1. CoPdZn₂ (space group P4/mmm): TM density of electronic states g(E) within roughly 0.2 eV on either side of the Fermi level 0.536 states/eV per atom, avg. Fermi velocity v_F 3.446 10⁵ m/s
2. Cs2RbI3 (space group Immm), (100) surface, 5.3 Å film: DFT-r2SCAN electron affinity χ 1.15 eV
3. MnAlSi (space group Pnma), gallium atom occupying an aluminum lattice site, 1 out of 8: rMGGAC (remark: doubtful: the run may have ended in a false, metastable or unconverged electronic or spin state) theoretical widest band gap in the vicinity of the Fermi level 0.952 eV, theoretical electronic gap between occupied and empty levels 0.952 eV
4. Ba₂SrAg₆ (space group P-31m), neutral strontium antisite on the barium site, 27-atom host supercell, chemical potentials taken from the elemental phases: DFT-PBEsol formation enthalpy -0.02 eV
5. Ir₄Cu₃O₁₂ (space group Im-3), rhodium atom occupying an iridium lattice site, 1 out of 8: PBEsol+DMFT largest lasting magnetic moment of any d shell in the paramagnetic regime 0.106 μB, largest instantaneous d-shell moment m_inst 1.163 μB
6. CaGe₂O₅ (space group Pbam), indium atom occupying a germanium lattice site (6-fold site), 1 out of 8: DFT-PBEsol theoretical widest band gap in the vicinity of the Fermi level 2.636 eV, theoretical electronic gap between occupied and empty levels 0.000 eV
7. Ti3SnH (space group Pm-3m), neutral Sn-on-Ti antisite, 35-atom cell, from the pure elements: r2SCAN+SOC (remark: doubtful: it includes the strain energy of another functional's geometry) formation enthalpy 1.03 eV
8. Rh₄Pt₅Zn (space group P4/mmm): DFT-PBEsol density of electronic states g(E) within roughly 0.2 eV on either side of the Fermi level 1.478 states/eV per atom
9. Ba₅V₅O₁₄ (space group P-3m1), sulfur atom occupying a vanadium lattice site (site 2 of 3), 1 out of 5: DFT-r2SCAN largest on-site spin moment 1.849 μB
10. CsClF2 (space group C2/m), Se substituting for Cl, 1 in 8: DFT-HSE06 substitution energy 0.22 eV
11. HfGaAl (001) (space group P4/nmm), 14.0-Å-thick slab: MVS theoretical E_gap 0.00 eV
12. MoSi2-type Ti₂Pd (101), 14.7-Å-thick slab: MACE-MPA-0 (machine-learned potential) γ_surf 1.97 J/m2
13. Co₃Pt₃Ni₂ (space group Immm): DFT (LDA) theoretical E_gap 0.00 eV
14. Zr₄V₄RuNi₃ (space group Amm2), neutral hydrogen interstitial, supercell of 36 atoms: HISS density of electronic states g(E) within roughly 0.4 eV on either side of the Fermi level 0.676 states/eV per atom
15. MnAg3Se4 (space group I-42m), (100) surface, 5.8 Å film: AM05 density of electronic states g(E) within roughly 0.2 eV on either side of the Fermi level 0.353 states/eV per atom, near-E_F spin polarization 96.92 %, largest on-site spin moment 2.627 μB
16. LaScTiIr₂ (space group I-4m2): DFT-HSE06 theoretical E_gap 0.00 eV